{"compound": "KMgBi", "space_group": "P4/nmm", "method": "HSE06 + SOC", "number density of carriers of each sign without doping at 300 K [per cm³]": 5e+14, "number density of carriers of each sign without doping at 600 K [per cm³]": 1.1e+17, "number density of carriers of each sign without doping at 900 K [per cm³]": 9.2e+17}
{"compound": "orthorhombic TiAl2O5", "space_group": "Cmc21", "system": "holes", "method": "r²SCAN + SOC", "Seebeck coefficient S at T = 900 K and doping concentration 1e+18 cm⁻³ [μV/K]": 874, "Seebeck coefficient S at T = 900 K and doping concentration 1e+19 cm⁻³ [μV/K]": 676, "Seebeck coefficient S at T = 900 K and doping concentration 1e+20 cm⁻³ [μV/K]": 478, "Seebeck coefficient S at T = 900 K and doping concentration 1e+21 cm⁻³ [μV/K]": 282}
{"compound": "Ga4SnO8", "space_group": "C2/m", "system": "holes", "method": "r²SCAN + SOC", "maximum S²σ/τ at 300 K [×10¹⁰ W/(m K² s)]": 11, "maximum S²σ/τ at 600 K [×10¹⁰ W/(m K² s)]": 15, "maximum S²σ/τ at 900 K [×10¹⁰ W/(m K² s)]": 18}
{"compound": "rhombohedral Tb(HCO2)3", "space_group": "R3m", "system": "holes", "method": "hybrid DFT (HSE06)", "maximum S²σ/τ at 300 K [×10¹⁰ W/(m K² s)]": 51, "maximum S²σ/τ at 600 K [×10¹⁰ W/(m K² s)]": 77, "maximum S²σ/τ at 900 K [×10¹⁰ W/(m K² s)]": 91}
{"compound": "cubic SnPdMg", "space_group": "F-43m", "method": "DFT (r2SCAN)", "EPC constant λ": 0.34, "share of the total EPC constant due to the three lowest-frequency phonon branches [%]": 55, "superconducting transition temperature [K]": 0.00, "superconducting critical temperature Tc (anisotropic calculation) [K]": 0.00, "γ (with electron-phonon mass enhancement) [mJ/(K² mol of formula units)]": 3.9, "Fermi-level density of states g(EF) summed over spin [per eV per atom]": 0.42}
{"compound": "orthorhombic GaFeZnO4", "space_group": "Imma", "method": "r²SCAN+U", "magnetization M [μ_B/atom]": 0.00}
{"compound": "orthorhombic ZnNa2Si2O6", "space_group": "Fdd2", "method": "DFT (r2SCAN)", "largest squared electromechanical coupling factor for thickness-shear vibration [%]": 10.1, "max. e31,f (clamped film) [C m⁻²]": 0.78, "energy-harvesting figure of merit FOM_max [GPa]": 9.7}
{"compound": "hexagonal ZrMn2Ba3O9", "space_group": "P63/mmc", "system": "at 600 K", "method": "r²SCAN+U", "third-order anharmonic force in classically sampled thermal configurations as a percent of the harmonic force": 19, "four-phonon percentage of the total scattering rate of heat-carrying phonons": 9, "off-diagonal contribution to lattice thermal conductivity in percent": 19}
{"compound": "rhombohedral Sb2SeS2", "space_group": "R-3m", "method": "r²SCAN + SOC", "remark": "The undoped crystal's own electrons and holes change the coefficient by 10 μV/K or more up to 10¹⁸ per cm³ at 600 K and up to 10¹⁹ at 900 K, and the second set's often at heavier doping and lower temperature too. Those values, of which some even have their sign reversed, hang on the gap, and on giving electrons and holes the same relaxation time. r2SCAN usually makes a gap too narrow. HSE06 gives these bands a gap of 0.76 eV", "undoped conductivity σ divided by scattering time τ at 300 K [×10¹⁸ per Ω m s]": 6e-05, "undoped conductivity σ divided by scattering time τ at 600 K [×10¹⁸ per Ω m s]": 0.042, "undoped conductivity σ divided by scattering time τ at 900 K [×10¹⁸ per Ω m s]": 0.46}
{"compound": "α-Sm2S3", "system": "at 300 K", "method": "DFT (r2SCAN)", "a-axis lattice thermal conductivity [W m⁻¹ K⁻¹]": 2.3, "b-axis lattice thermal conductivity [W m⁻¹ K⁻¹]": 3.9, "LTC along the c-axis [W m⁻¹ K⁻¹]": 1.8}
{"compound": "tetragonal AlGa2Sb3", "space_group": "I-4m2", "system": "at 600 K", "method": "r²SCAN+rVV10", "a-axis lattice thermal conductivity of a single 100 nm grain [W m⁻¹ K⁻¹]": 5.8, "b-axis κph within one 100 nm crystallite [W m⁻¹ K⁻¹]": 5.8, "intragranular κ_lat along the c axis (grain size 100 nm) [W m⁻¹ K⁻¹]": 3.6}
{"compound": "triclinic Ga2BaSiS6", "space_group": "P1", "system": "at 600 K", "method": "DFT (r2SCAN)", "third-order anharmonic force in classically sampled thermal configurations as a percent of the harmonic force": 24, "four-phonon percentage of the total scattering rate of heat-carrying phonons": 22, "off-diagonal contribution to lattice thermal conductivity in percent": 29}
{"compound": "tetragonal Bi2Ni4Zr3Sb2", "space_group": "I-42m", "method": "DFT (r2SCAN)", "remark": "without LO-TO splitting", "maximum zone-center phonon frequency (no LO-TO splitting) [cm⁻¹]": 238}
{"compound": "tetragonal CdCuF4", "space_group": "I4/mcm", "method": "DFT (r2SCAN)", "rms vibrational amplitude of copper along a single axis at T = 0 K [Å]": 0.043, "rms vibrational amplitude of cadmium along a single axis at T = 0 K [Å]": 0.037, "rms vibrational amplitude of fluorine along a single axis at T = 0 K [Å]": 0.063}
{"compound": "Cu2GeS3", "space_group": "Imm2", "system": "holes", "method": "HSE06 + SOC", "Seebeck coefficient S at T = 900 K and doping concentration 1e+18 cm⁻³ [μV/K]": -62, "Seebeck coefficient S at T = 900 K and doping concentration 1e+19 cm⁻³ [μV/K]": 363, "Seebeck coefficient S at T = 900 K and doping concentration 1e+20 cm⁻³ [μV/K]": 273, "Seebeck coefficient S at T = 900 K and doping concentration 1e+21 cm⁻³ [μV/K]": 110}
{"compound": "BiSbO3", "space_group": "Pnnm", "system": "holes", "method": "r²SCAN + SOC", "Seebeck coefficient S at T = 300 K and doping concentration 1e+18 cm⁻³ [μV/K]": 694, "Seebeck coefficient S at T = 300 K and doping concentration 1e+19 cm⁻³ [μV/K]": 496, "Seebeck coefficient S at T = 300 K and doping concentration 1e+20 cm⁻³ [μV/K]": 300, "Seebeck coefficient S at T = 300 K and doping concentration 1e+21 cm⁻³ [μV/K]": 126}
{"compound": "monoclinic Hf2Gd2O7", "space_group": "C2/m", "system": "at 300 K", "method": "DFT (r2SCAN)", "median heat-carrier MFP [nm]": 37, "median vg (heat carriers) [km s⁻¹]": 2.5, "median lifetime of heat-carrying phonons [ps]": 14}
{"compound": "monoclinic MnN4H8Cl2", "space_group": "C2/m", "method": "r²SCAN+rVV10", "Mn a-axis RMS displacement at 298 K [Å]": 0.139, "root mean square displacement (RMSD) of Mn along the crystallographic b axis at 298 K [Å]": 0.137, "rms displacement of Mn along c at 298 K [Å]": 0.108, "N a-axis RMS displacement at 298 K [Å]": 0.149, "root mean square displacement (RMSD) of N along the crystallographic b axis at 298 K [Å]": 0.137, "rms displacement of N along c at 298 K [Å]": 0.119}
{"compound": "tetragonal RhNiSr2O6", "space_group": "I4/m", "system": "at 300 K", "method": "r²SCAN+U", "a-axis lattice thermal conductivity [W m⁻¹ K⁻¹]": 2.1, "b-axis lattice thermal conductivity [W m⁻¹ K⁻¹]": 2.1, "LTC along the c-axis [W m⁻¹ K⁻¹]": 2.5}
{"compound": "ScIrGe", "space_group": "Pnma", "method": "r²SCAN + SOC", "remark": "The undoped crystal's own electrons and holes change the coefficient by 10 μV/K or more up to 10²¹ per cm³ at 300 K, up to 10²¹ at 600 K and up to 10²¹ at 900 K, and the second set's often at heavier doping and lower temperature too. Those values, of which some even have their sign reversed, hang on the overlap, and on giving electrons and holes the same relaxation time. HSE06 gives these bands no gap", "intrinsic Seebeck coefficient along the a axis at 300 K [μV/K]": -56, "intrinsic Seebeck coefficient along the a axis at 600 K [μV/K]": -88, "intrinsic Seebeck coefficient along the a axis at 900 K [μV/K]": -102, "b-axis Seebeck coefficient αb (undoped, T = 300 K) [μV/K]": -21, "b-axis Seebeck coefficient αb (undoped, T = 600 K) [μV/K]": -30, "b-axis Seebeck coefficient αb (undoped, T = 900 K) [μV/K]": -26}
{"compound": "pyroxene ZnCaGe2O6", "system": "at 600 K", "method": "DFT (r2SCAN)", "third-order anharmonic force in classically sampled thermal configurations as a percent of the harmonic force": 22, "four-phonon percentage of the total scattering rate of heat-carrying phonons": 14, "off-diagonal contribution to lattice thermal conductivity in percent": 31}
{"compound": "SrPtTeO6", "space_group": "P312", "method": "DFT (r2SCAN)", "remark": "signs depend on the cell's orientation", "linear electrooptic coefficient r22 (electronic only) [pm/V]": -0.45, "linear electrooptic coefficient r41 (electronic only) [pm/V]": 0.00}
{"compound": "C15 YFe2", "space_group": "Fd-3m", "method": "DFT (r2SCAN)", "remark": "without LO-TO splitting", "maximum zone-center phonon frequency (no LO-TO splitting) [cm⁻¹]": 196}
{"compound": "cubic Rh3HoC", "space_group": "Pm-3m", "method": "hybrid DFT (HSE06)", "Seebeck coefficient at zero doping and 300 K with 1/τ(E) ∝ DOS(E) [μV/K]": 11, "Seebeck coefficient at zero doping and 600 K with 1/τ(E) ∝ DOS(E) [μV/K]": 33, "Seebeck coefficient at zero doping and 900 K with 1/τ(E) ∝ DOS(E) [μV/K]": 42}